First-principles data

With rev-vdW-DF2//r2SCAN+rVV10, we obtain for initially bare Ir(100), after adsorbing 10.2 F per nm² (1.18 nm² cell) (remark: r2SCAN+rVV10 missed its lab check on level shifts) a work function of 6.69 eV and a ΔΦ relative to the unmodified surface of 0.89 eV.
Calculations on layer of Cl adatoms on the Al-terminated (100) surface of NiAl (supercell area of 1.0 nm²) with rev-vdW-DF2 yield a work function of the adsorbate-covered surface at 1.0 per nm² of 4.28 eV, an average net Bader charge on each adsorbate at 1.0 nm^-2 of -0.88 e, a work function of the adsorbate-covered surface at 3.0 per nm² of 4.72 eV, an average net Bader charge on each adsorbate at 3.0 nm^-2 of -0.86 e, a work function of the adsorbate-covered surface at 5.0 per nm² of 5.11 eV and an average net Bader charge on each adsorbate at 5.0 nm^-2 of -0.84 e.
Calculations on initially bare CoSi2(111), ending in a Si-Co-Si trilayer, after adsorbing 12.8 S per nm² (1.10 nm² cell) with RPBE//r2SCAN+rVV10 (remark: a rebuilt layer, which a real surface needn't reach) yield a work function of 5.33 eV and a ΔΦ relative to the unmodified surface of 0.29 eV.
Calculations on a free-standing 1.08 nm diameter [2-1-10] nanowire of NbSi2 in P6222 (30 atoms per repeat, as Nb10Si20) with RPBE on rescaled r2SCAN geometries (remark: this method missed its lab check on elements' work functions; partly reconstructed from the ideal cut) yield a work function of 4.18 eV.
Calculations on a free-standing (0001) slab, 2 nm thick, of Cu2Al3 in No. 164 (atomic layers: 20, termination: Al on Cu (both surfaces), as-cut outer layer spacing: 0.95 Å) with PBEsol on rescaled r2SCAN geometries (remark: this method missed its lab check on elements' work functions; run without spin, though it may be magnetic) yield a work function of 4.30 eV.
With rev-vdW-DF2//r2SCAN+rVV10, we obtain for initially bare Ru(10-10), after adsorbing 8.7 F per nm² (0.92 nm² cell) (remark: its electronic state is in doubt; r2SCAN+rVV10 missed its lab check on level shifts; r2SCAN+rVV10's magnetism here may be an artefact) a work function of 6.61 eV and a ΔΦ relative to the unmodified surface of 1.59 eV.
Calculations on the clean Pd(111) surface after uptake of 1.3 Br atoms/nm² (0.79 nm² supercell) with RPBE//r2SCAN+rVV10 (remark: its electronic state is in doubt; r2SCAN+rVV10 missed its lab check on level shifts; r2SCAN+rVV10's magnetism here may be an artefact) yield a work function of 5.00 eV and a ΔΦ relative to the unmodified surface of -0.03 eV.
With PBEsol on rescaled r2SCAN geometries, we obtain for a free-standing (111) slab, 1.53 nm thick, of Al2Sc in No. 227 (atomic layers: 13, termination: Al on Sc (both surfaces), as-cut outer layer spacing: 1.64 Å) (remark: this method missed its lab check on elements' work functions) a work function of 4.34 eV.
With PBEsol on rescaled r2SCAN geometries, we obtain for a freestanding 0.83-nm-diameter nanowire oriented along the [2-1-10] direction of TaSi2 in No. 180 (modeled as a periodic Ta6Si12 cell of 18 atoms) (remark: this method missed its lab check on elements' work functions; partly reconstructed from the ideal cut) a work function of 4.63 eV.
Calculations on initially bare Mo(211), after adsorbing 8.3 N per nm² (0.97 nm² cell) with r2SCAN+rVV10 (remark: a rebuilt layer, which a real surface needn't reach; r2SCAN+rVV10's magnetism here may be an artefact; this method missed its lab check on level shifts) yield a work function of 4.55 eV and a ΔΦ relative to the unmodified surface of 0.35 eV.
With RPBE//r2SCAN+rVV10, we obtain for the clean Au(100) surface after uptake of 0.7 H atoms/nm² (1.34 nm² supercell) (remark: r2SCAN+rVV10 missed its lab check on level shifts) a work function of 4.86 eV and a ΔΦ relative to the unmodified surface of 0.01 eV.
With RPBE//r2SCAN+rVV10, we obtain for NiSi(010) (Pnma, b < a and b < c) with 21.3 O atoms per nm² adsorbed on the clean surface (1.13 nm² supercell) (remark: a rebuilt layer, which a real surface needn't reach; the starting surface has a lower form) a work function of 5.22 eV and a ΔΦ relative to the unmodified surface of 0.68 eV.